{"compound": "O interstitial in amorphous InGaZnO4 (cooling rate 270 K/ps)", "system": "peroxide site, bond lengths at q = 0: O–Zn 1.91 and 1.98 Å on one end, O–Ga 1.91 Å and O–Zn 2.16 Å on the other, EF = EC, μ_O = ½E(O2)", "method": "HSE06 (relaxed in HSE06)", "remark": "a learned potential made the glass; not checked against measurements, and a related check on crystals missed; one site in one model", "formation energy (charge 0) [eV]": 0.59, "formation energy (charge -1) [eV]": -0.09, "formation energy (charge -2) [eV]": -1.55}
{"compound": "low quartz (silicon dioxide)", "system": "platinum at the silicon position", "method": "G₀W₀@r2SCAN + r2SCAN relaxation energies", "remark": "spin-orbit coupling matters here, and is left out; less sure for a partly filled d or f shell; a charge may not be stable; an unsure finite-size correction; the carriers may be the host's own; the host's gap may be too narrow; a doubtful quasiparticle; not converged with the cell's size; not checked against measurements", "transition level above valence band (+2/+1) [eV]": 0.56}